Simulation summary

Within r²SCAN, the (131) surface plane of HfN6Zr5 (C2/m, monoclinic) is found to have a work function of 2.15 eV.